Crystal & Space group & Case & experimental value & Method & Result \\
\hline
Cd$_{3}$Pd & No. 221 & - & - & PBEsol & density of states within about 0.2 eV of the Fermi energy 0.302 states/eV per atom; average v$_{F}$ 12.07 10⁵ m/s; polycrystalline shear modulus in the Voigt-Reuss-Hill approximation 31.20 GPa; isotropic Young's modulus in the Voigt–Reuss–Hill (VRH) scheme 85.16 GPa; elastic constant C$_{11}$ 125.8 GPa; elastic constant C$_{12}$ 94.42 GPa \\
MnAs & No. 62 & -0.5% (001) biaxial strain & unstrained MnAs (NiAs type, P63/mmc): ordered moment 3.4 μB (for Mn) & PBEsol & density of states within about 0.2 eV of the Fermi energy 0.542 states/eV per atom; spin polarisation near the Fermi level -39.59 %; maximum local spin moment 1.651 μ_B; strain energy per atom 0.481 meV atom⁻¹; average in-plane stress (tensile positive) -1.316 GPa \\
VS$_{2}$ & No. 164 & - & - & vdW-DF-cx & density of states within about 0.2 eV of the Fermi energy 0.716 states/eV per atom; average v$_{F}$ 3.252 10⁵ m/s \\
ZrSi$_{3}$Ge$_{4}$ & No. 8 & - & - & r2SCAN & density of states within about 0.2 eV of the Fermi energy 0.180 states/eV per atom \\
Mo$_{2}$TiZrSi$_{4}$ & No. 25 & - & - & LAK & density of states within about 0.2 eV of the Fermi energy 0.502 states/eV per atom \\
rock-salt ZrN & Fm-3m & -2.4% uniaxial strain along [001] & - & optB86b-vdW & density of states within about 0.2 eV of the Fermi energy 0.323 states/eV per atom; average v$_{F}$ 10.25 10⁵ m/s; strain energy per atom 12.35 meV atom⁻¹; uniaxial stress σ (positive in tension) -13.94 GPa \\
BiI & No. 216 & - & - & vdW-DF-cx & density of states within about 0.2 eV of the Fermi energy 1.206 states/eV per atom; average v$_{F}$ 3.606 10⁵ m/s \\
Hf2P & P-62m & - & - & PBE & density of states within about 0.2 eV of the Fermi energy 0.652 states/eV per atom \\
AlGa$_{2}$BiP$_{4}$ & No. 6 & - & - & LDA & density of states within about 0.2 eV of the Fermi energy 0.104 states/eV per atom \\
SbAs & No. 160 & - & - & r2SCAN+D3(BJ) & density of states within about 0.2 eV of the Fermi energy 0.064 states/eV per atom \\
Ga$_{3}$Ni$_{5}$ & No. 65 & +3% [100] uniaxial strain, lateral dimensions fixed & - & revPBE & density of states within about 0.2 eV of the Fermi energy 0.479 states/eV per atom \\
Ni$_{2}$H & No. 166 & - & - & PBE & density of states within about 0.2 eV of the Fermi energy 1.169 states/eV per atom; average v$_{F}$ 2.129 10⁵ m/s; spin polarisation near the Fermi level -57.29 %; maximum local spin moment 0.229 μ_B \\